transition-state theory on r2SCAN+rVV10 predicts that H2 adsorbed on a full inhibitor layer of methanesulfonic acid (bound by MeSO3H → CH3SO3* + ½ H2; 5.6 per nm²) on pristine TiN(100) (in-plane cell area 1.78 nm², pressure of the gas 10 Pa) (remark: this method missed its lab check on layers' densities and losses) has a log₁₀ of the equilibrium fractional surface coverage of the undissociated molecule at 250 °C, reactions excluded of -7.7.
transition-state theory on r2SCAN+rVV10 predicts that tetrakis(dimethylamido)hafnium adsorbed on a full inhibitor layer of butanethiol (bound by BuSH → C4H9S* + ½ H2; 5.9 per nm²), less one molecule per cell, on bare Cu(100) (1.01 nm² cell, gas at 10 Pa) (remark: not checked against measurements; the reference layer relaxed to a lower form; with estimated vibrations) has a log₁₀ of the equilibrium fractional surface coverage of the undissociated molecule at 250 °C, reactions excluded of -9.6.
transition-state theory on r2SCAN+rVV10 gives RuO4 adsorbed on a full inhibitor layer of butanoic acid (bound by nPrCOOH → C4H7O2* + ½ H2; 6.3 per nm²) on Ru (0001), bare (in-plane cell area 1.57 nm², pressure of the gas 10 Pa) (remark: not checked against measurements; it binds more strongly between the inhibitors; the adsorbed precursor is ionized, so this holds only at about one per cell; with estimated vibrations) a log₁₀ of the equilibrium fractional surface coverage of the undissociated molecule at 250 °C, reactions excluded of -4.1.
transition-state theory on optB88-vdW//r2SCAN+rVV10 predicts that tetrakis(dimethylamido)hafnium adsorbed on a full inhibitor layer of butanethiol (bound by BuSH → C4H9S* + H*; 2.5 per nm²) on pristine TiC(100) (in-plane cell area 1.21 nm², pressure of the gas 10 Pa) (remark: not checked against measurements; with estimated vibrations) has a log₁₀ of the equilibrium fractional surface coverage of the undissociated molecule at 250 °C, reactions excluded of -4.6.
transition-state theory on rev-vdW-DF2//r2SCAN+rVV10 predicts that H2 adsorbed on amorphous HfO2 with 6.7 OH per nm², carrying the product of O-H* + Ru(PhEt)(Et-chd) → O-Ru(PhEt)(Et-chd·H)* (1.19 nm² cell, gas at 10 Pa) (remark: not checked against measurements; one patch of a glass that a learned potential made; the precursor's own reaction is doubtful) has a log₁₀ of the equilibrium fractional surface coverage of the undissociated molecule at 250 °C, reactions excluded of -7.6.
transition-state theory on optB88-vdW//r2SCAN+rVV10 predicts that MoCl5 adsorbed on a full inhibitor layer of benzoic acid (bound by PhCOOH + OH* → C7H5O2* + H2O; 3.4 per nm²), less one molecule per cell, on amorphous SiO2 with 4.1 OH per nm² (1.45 nm² cell, gas at 10 Pa) (remark: not checked against measurements; one patch of a glass that a learned potential made; the slab has a lower form; with estimated vibrations) has a log₁₀ of the equilibrium fractional surface coverage of the undissociated molecule at 400 °C, reactions excluded of -3.4.
transition-state theory on r2SCAN+rVV10 gives MoO2Cl2 adsorbed on a full inhibitor layer of acetic acid (bound by AcOH + OH* → C2H3O2* + H2O; 4.1 per nm²) on amorphous MoO3 with 4.1 × 10¹⁴ OH/cm² (model of Mo native oxide) (in-plane cell area 1.46 nm², pressure of the gas 10 Pa) (remark: not checked against measurements; a structure isn't fully relaxed; one patch of a glass that a learned potential made; the reference layer relaxed to a lower form; with estimated vibrations) a log₁₀ of the equilibrium fractional surface coverage of the undissociated molecule at 400 °C, reactions excluded of -8.4.
transition-state theory on r2SCAN+rVV10 predicts that H2 adsorbed on a full inhibitor layer of N,N-dimethylaniline (bound by PhNMe2 → C8H10N* + ½ H2; 2.0 per nm²) on bare Mo(110) (1.54 nm² cell, gas at 10 Pa) (remark: this method missed its lab check on layers' densities and losses) has a log₁₀ of the equilibrium fractional surface coverage of the undissociated molecule at 250 °C, reactions excluded of -7.3.
transition-state theory on HSE06-D3(BJ)//r2SCAN+rVV10 gives tricarbonyl(trimethylenemethane)ruthenium adsorbed on a full inhibitor layer of (dimethylamino)trimethylsilane (bound by SiMe3(NMe2) + H* → SiC3H9* + C2H7N; 3.4 per nm²) on Si(100)-(2×1), with one OH and one H on each dimer, and every OH on the same side of the row (1.18 nm² cell, gas at 10 Pa) (remark: not checked against measurements; with estimated vibrations) a log₁₀ of the equilibrium fractional surface coverage of the undissociated molecule at 250 °C, reactions excluded of -10.5.
transition-state theory on r2SCAN+rVV10 gives tricarbonyl(2,3-dimethylbutadiene)ruthenium adsorbed on hydroxylated wurtzite ZnO(0001) (5.6 bridging OH/nm²) (in-plane cell area 1.08 nm², pressure of the gas 10 Pa) (remark: not checked against measurements; a lower, reacted state exists; the polar slab has an unscreened field) a log₁₀ of the equilibrium fractional surface coverage of the undissociated molecule at 250 °C, reactions excluded of -6.6.
transition-state theory on rev-vdW-DF2//r2SCAN+rVV10 predicts that bis(ethylcyclopentadienyl)ruthenium adsorbed on a full inhibitor layer of phenol (bound by phenol → C6H5O* + H*; 1.7 per nm²), less one molecule per cell, on non-crystalline Si3N4 with 4.3 surface NH2 and 4.3 surface NH per square nanometer (in-plane cell area 1.16 nm², pressure of the gas 10 Pa) (remark: not checked against measurements; one patch of a glass that a learned potential made; the slab has a lower form; with estimated vibrations) has a log₁₀ of the equilibrium fractional surface coverage of the undissociated molecule at 250 °C, reactions excluded of -4.5.
transition-state theory on optB88-vdW//r2SCAN+rVV10 gives (tert-butyl)phosphine adsorbed on Si0.5Ge0.5(100)-(2×1), with one H on each dimer atom (1.22 nm² cell, gas at 10 Pa) (remark: not checked against measurements; one random arrangement of the alloy) a log₁₀ of the equilibrium fractional surface coverage of the undissociated molecule at 250 °C, reactions excluded of -8.3.
transition-state theory on rev-vdW-DF2//r2SCAN+rVV10 gives bis(ethylcyclopentadienyl)ruthenium adsorbed on a full inhibitor layer of (dimethylamino)trimethylsilane (bound by SiMe3(NMe2) → SiC5H14N* + ½ H2; 2.0 per nm²), less one molecule per cell, on Rh (111), bare (in-plane cell area 0.99 nm², pressure of the gas 10 Pa) (remark: not checked against measurements; crowded by its periodic images; its electronic state is in doubt; r2SCAN+rVV10's magnetism here may be an artefact; with estimated vibrations) a log₁₀ of the equilibrium fractional surface coverage of the undissociated molecule at 250 °C, reactions excluded of -6.0.
transition-state theory on optB88-vdW//r2SCAN+rVV10 predicts that tricarbonyl(trimethylenemethane)ruthenium adsorbed on a full inhibitor layer of (dimethylamino)trimethylsilane (bound by SiMe3(NMe2) + H* → SiC3H9* + C2H7N; 2.3 per nm²) on hydroxylated rutile SnO2(110) with terminal and bridging OH at 4.7 and 4.7 per nm² respectively (in-plane cell area 1.29 nm², pressure of the gas 10 Pa) (remark: not checked against measurements; sensitive to the slab's thickness; with estimated vibrations) has a log₁₀ of the equilibrium fractional surface coverage of the undissociated molecule at 250 °C, reactions excluded of -9.5.
transition-state theory on optB88-vdW//r2SCAN+rVV10 predicts that MoO2Cl2 adsorbed on a full inhibitor layer of (dimethylamino)dimethyl(3,3,3-trifluoropropyl)silane (bound by SiMe2(C2H4CF3)(NMe2) + H* → SiC5H10F3* + C2H7N; 1.8 per nm²) on amorphous Al2O3 surface bearing 7.2 OH groups per nm² (in-plane cell area 1.11 nm², pressure of the gas 10 Pa) (remark: not checked against measurements; one patch of a glass that a learned potential made; the slab has a lower form; with estimated vibrations) has a log₁₀ of the equilibrium fractional surface coverage of the undissociated molecule at 400 °C, reactions excluded of -9.2.
transition-state theory on optB88-vdW//r2SCAN+rVV10 gives MoO2Br2 adsorbed on disordered RuO2 adlayer on Ru(0001) with surface OH coverage of 3.8 per nm² (model of native RuOx on Ru) (in-plane cell area 1.57 nm², pressure of the gas 10 Pa) (remark: not checked against measurements; includes a change of the surface's moments; its electronic state is in doubt; one patch of a glass that a learned potential made; the adsorbed molecule has a nearly broken bond) a log₁₀ of the equilibrium fractional surface coverage of the undissociated molecule at 250 °C, reactions excluded of 0.0.
transition-state theory on r2SCAN+rVV10 gives HfCl4 adsorbed on a full inhibitor layer of (tert-butyl)(dimethylamino)dimethylsilane (bound by SiMe2(tBu)(NMe2) → SiC8H20N* + ½ H2; 2.0 per nm²) on bare W(110) (1.48 nm² cell, gas at 10 Pa) (remark: not checked against measurements; it binds more strongly between the inhibitors; rates may be too high at low temperature; with estimated vibrations) a log₁₀ of the equilibrium fractional surface coverage of the undissociated molecule at 250 °C, reactions excluded of -8.8.
transition-state theory on optB88-vdW//r2SCAN+rVV10 predicts that tricarbonyl(2,3-dimethylbutadiene)ruthenium adsorbed on amorphous Si2N2O with 1.7 NH2, 3.4 OH and 3.4 NH per nm² (1.18 nm² cell, gas at 10 Pa) (remark: not checked against measurements; one patch of a glass that a learned potential made; the slab has a lower form) has a log₁₀ of the equilibrium fractional surface coverage of the undissociated molecule at 250 °C, reactions excluded of -6.1.
transition-state theory on rev-vdW-DF2//r2SCAN+rVV10 predicts that H2 adsorbed on wurtzite CoO(0001) with 5.7 bridging OH per nm² (a model of cobalt's native oxide), carrying the product of RuCp2 → C10H9Ru* + H* (by C-H scission, and then H2O leaves to the gas, taking the surface's OH with it) (1.40 nm² cell, gas at 10 Pa) (remark: not checked against measurements; the precursor's own reaction is doubtful; this method nearly closes the oxide's gap) has a log₁₀ of the equilibrium fractional surface coverage of the undissociated molecule at 250 °C, reactions excluded of -8.1.